RPBE+D3 gives a (11-20) slab of EuGe2-type BaSi$_{2}$ (10.1 Å film) a workfunction of 2.96 eV.

HSE06@PBE predicts that a (11-20) slab of Al$_{2}$PAs in P3m1 (7.9 Å film) has an ionization energy of 6.08 eV.

DFT-PBE gives a Sb$_{\mathrm{Ge}}$ center (4-fold site) in MgAu$_{2}$TiGe$_{2}$ in R3m (12.5% Sb) (remark: doubtful) a net spin magnetisation per cell of 0.049 Bohr magnetons and a largest on-site spin moment of 0.008 Bohr magnetons.

DFT-PBE predicts that a P$_{\mathrm{C}}$ center in Nb$_{2}$SC MAX phase (1 in 8) (remark: doubtful: it includes the strain energy of another functional's geometry) has a substitution energy of 0.63 eV.

DFT-PBE predicts that a neutral As-on-Ga antisite in InGaNAs in R3m (28-atom cell, from the pure elements) has an E$_{form}$ of 1.79 eV.

SevenNet-0 (machine-learned potential) gives a (110) slab of Co$_{2}$PdNi in Pmmm (6.2 Å film) a surface energy γ of 1.56 J/m^2.

PW91 predicts that a (010) slab of Mo$_{2}$GeSi$_{3}$ in Amm2 (4.6 Å film) has a workfunction of 4.47 eV.

DFT-PBE gives NiAs-type NiBi a cell volume per atom of 19.9 Å3/atom.

r²SCAN+SOC gives a (010) slab of HfZrTiN$_{3}$ in Imm2 (4.4 Å film) (remark: doubtful: it includes the strain energy of another functional's geometry) a surface energy γ of 1.58 J/m^2.

DFT-PBE gives CrOCl in Pmmn a harmonic mean of the directional hole effective masses of 0.958 mₑ and a largest on-site spin moment of 3.057 Bohr magnetons.

PET-MAD-S 1.6 (machine-learned potential) gives In$_{2}$BN$_{3}$ in Cmc2$_{1}$ a cell volume per atom of 11.3 Å3/atom.

HSE06@PBE gives a (0001) slab of corundum-type In$_{2}$O$_{3}$ (7.4 Å film) a theoretical electronic band gap of 2.96 eV. In experiments on bulk In2O3 (corundum (α), R-3c), the optical gap is 3.7 eV.

DFT-PBE predicts that SnGe2S4O2 in P1 has a harmonic mean of the directional hole effective masses of 0.964 mₑ and a ΔE$_{mix}$ vs. C2 SnGe$_{2}$O$_{6}$ and C2 SnGe$_{2}$S$_{6}$ of 33.63 meV atom⁻¹.

DFT-PBEsol predicts that a neutral Al-on-Ga antisite in GaAlSb2 in P3m1 (36-atom cell, from the pure elements) has an E$_{form}$ of -0.02 eV.

DFT-PBEsol gives an O$_{\mathrm{F}}$ center in double perovskite Cs$_{2}$AgInF$_{6}$ (16.7% O) a net spin magnetisation per cell of 0.983 Bohr magnetons and a largest on-site spin moment of 0.401 Bohr magnetons.

PET-OMat-S (machine-learned potential) gives Ga$_{4}$AlAs$_{4}$Sb in Imm2 an enthalpy of formation of -0.31 eV per atom.